DFT results

DFT (r2SCAN) run on FrOCN in Ima2 finished: atomic volume = 22.7 Å^3/atom
r2SCAN+U run on MnSiF6 in R-3 finished: elastic tensor component C11 = 57.0 GPa, elastic tensor component C12 = -11.5 GPa, elastic tensor component C13 = 25.3 GPa, elastic tensor component C33 = 85.8 GPa, elastic tensor component C44 = 48.3 GPa, elastic tensor component C14 = -23.0 GPa